First-principles data

Calculations on AlMe3 adsorbed on α-cristobalite SiO2(101) with 4.9 single silanols per nm² (coverage 0.61 × 10¹⁴ cm⁻², molecular state) with rev-vdW-DF2//r2SCAN+rVV10 (remark: the same calculation in r2SCAN+rVV10 missed its lab check; counts from the monomer, though the vapour can be largely dimers) yield a ΔE_ads (negative means binding) of -0.96 eV.

Calculations on CH3C(O)CHCCH2 adsorbed on Al/Sc-terminated Al3Sc(111) with optB88-vdW//rev-vdW-DF2 (remark: the same calculation in rev-vdW-DF2 missed its lab check) yield a binding energy to the surface (negative if bound) of -3.29 eV and an E_form (ref. CH4(g), H2O(g), H2(g)) of 3.85 eV.

Calculations on CO2 adsorbed on a β-Si3N4(0001) surface terminated with 6.0 NH2 nm⁻² and 6.0 NH nm⁻² (coverage 0.67 × 10¹⁴ cm⁻², molecular state) with HSE06-D3//r2SCAN+rVV10 (remark: not checked against measurements) yield a ΔE_ads (negative means binding) of -0.26 eV.

With r2SCAN+rVV10, we obtain for Mo(C6H6)2 on the bare molybdenum (110) surface (coverage 0.89 × 10¹⁴ cm⁻², molecular state) (remark: this method missed its lab check; partly dissociated, with a bond stretched by over 18%; at best metastable, as a reacted form is lower in r2SCAN+rVV10) a ΔE_ads (negative means binding) of -3.36 eV.

With RPA+rSE@PBEsol//r2SCAN+rVV10, we obtain for the SiH2Cl2/Ge(100) adsorption system, bare p(2×2) substrate with buckled dimers (coverage 0.78 × 10¹⁴ cm⁻², molecular state) (remark: not checked against measurements; at best metastable, as a reacted form is lower in r2SCAN+rVV10) a ΔE_ads (negative means binding) of -0.42 eV.

With rev-vdW-DF2, we obtain for WOI3 on Si-terminated tetragonal WSi2(112) (remark: this method missed its lab check; the surface itself rearranges; some starts fell apart, so it may be short-lived) a binding energy to the surface (negative if bound) of -3.79 eV and an E_f (vs. W(s), HI(g), H2O(g), H2(g)) of -4.22 eV.

With rev-vdW-DF2//r2SCAN+rVV10, we obtain for HfCl4 bound to hydroxylated bixbyite-phase In2O3(111), areal density of bridging OH 3.4/nm² (coverage 0.56 × 10¹⁴ cm⁻², molecular state) (remark: not checked against measurements; at best metastable, as a reacted form is lower in r2SCAN+rVV10; a bond of the surface opens) a ΔE_ads (negative means binding) of -2.41 eV.

With HSE06-D3//r2SCAN+rVV10, we obtain for MeCHO adsorbed on amorphous Al2O3 with 7.2 OH per nm² (coverage 0.90 × 10¹⁴ cm⁻², molecular state) (remark: not checked against measurements; one small patch, and a learned potential made the glass; the surface is metastable, as it has a lower form; at best metastable, as a reacted form is lower in r2SCAN+rVV10) a ΔE_ads (negative means binding) of -0.99 eV.